DFT results

Al on Ga's site next to Mn on Ga's site in wurtzite GaN [P63mc] (charge -1, spin 5/2, about C1 symmetry, nucleus: Ga with 4 N at 1.90 to 1.96 Å, 3.18 Å from the atom with the most spin) was studied in DD-PBE0 on HSE06 geometries (remark: the isotropic part lacks core polarization), where its ⁶⁹Ga isotropic hyperfine coupling equals 9.33 MHz and its dipolar hyperfine coupling T(⁶⁹Ga) (A∥ = A_iso + 2T) equals 0.55 MHz. Within DD-PBE0 on HSE06 geometries, an Al-on-Ga substitution neighboring a Be-on-Ga substitution in β-Ga2O3 (charge +1, spin 1, on the Ga site with 4 O at a mean 1.84 Å and the Ga site with 6 O at a mean 2.00 Å, about C1 symmetry, nucleus: Ga with 4 O at 1.81 to 1.93 Å, 3.37 Å from the atom with the most spin) (remark: the isotropic part lacks core polarization) is found to have a ⁶⁹Ga isotropic hyperfine coupling of -32.9 MHz and a dipolar hyperfine coupling T(⁶⁹Ga) (A∥ = A_iso + 2T) of -0.57 MHz.